Calculated properties

formula & space group & system & method & remark & result \\
\hline
FeSi-type PtAl & - & substitutional Si on the Pt site, 6.25% Si & r2SCAN+SOC & - & D(E) averaged from about 0.4 eV below to about 0.4 eV above EF 0.212 states/eV per atom \\
LaY3S6 (0 1 0) & #11 & 4.0 Å film & SG4 & - & E_vac − E_VBM 6.1 eV \\
ScZr9In2 & #123 & - & hybrid DFT (HSE06) & - & D(E) averaged from about 0.4 eV below to about 0.4 eV above EF 0.836 states/eV per atom \\
HfTi2V2N5 (1 1 0) & #139 & 8.5 Å film & MACE-MPA-0 (machine-learned potential) & - & specific surface energy 1.1 J m⁻² \\
GeCu2O4 & C2/c & - & MS-PBEl & - & computed widest band gap in the vicinity of the Fermi level 0.887 eV; computed electronic gap between occupied and empty levels 0.887 eV \\
In3Ga2N5 & R3m & S substituting for N (site 3 of 5), 20% S & DFT (r2SCAN) & doubtful & total spin magnetic moment of the cell 0.307 μ_B; largest local spin magnetic moment μ_spin 0.073 μ_B \\
RuNi4 & #87 & neutral Ni vacancy, 30-atom cell, Ru-rich & optB88-vdW & doubtful: it includes the strain energy of another functional's geometry & defect formation enthalpy ΔHf 1.5 eV \\
MgCuAs & P3m1 & neutral Cu vacancy (10-fold site), 54-atom cell & DFT-PBEsol & doubtful: the average over energy may be far from the value at the Fermi level itself, and can even change the other way & D(E) averaged from about 0.4 eV below to about 0.4 eV above EF 0.094 states/eV per atom \\